Calculated properties

Within LDA (VWN), VPt2S2Se4 [P-3m1] (spins ferromagnetic) is found to have a magnetic moment of 0.1 μB/atom.